Computed values

vdW-DF-cx run on stannite-type ZnCu2GeTe4, substitutional Si on the Te site, 1/16 substitution finished: calculated energy separation between the highest filled and lowest empty states = 0.000 eV